Computed values

Formula & Space group & Case & Theory & Remark & Result \\
\hline
CoPd8 & I4/mmm & neutral B interstitial, 27-atom cell & DFT-PBEsol & doubtful & spin polarization near the Fermi level -36.93 %; M_tot per cell 11.3 μ_B \\
SrCdAsI & R-3m & sheet, layer count 2 & r2SCAN+D3(BJ) & - & cleavage energy 0.19 J/m2 \\